Crystal  Space group  Case  Theory  Computed electronic band gap [eV]
Bi₂SrS₄  R-3m  in the CaBi₂S₄ lattice  HSE06+D3(BJ)  1.57